{"compound": "SbAs3P3I3", "system": "two-dimensional (2D) nanosheet", "method": "DFT (PBEsol)", "remark": "doubtful: it includes the strain energy of another functional's geometry", "ΔE_mix vs. isostructural 2D As4P3I3 and 2D Sb4P3I3 [meV atom⁻¹]": 31.47}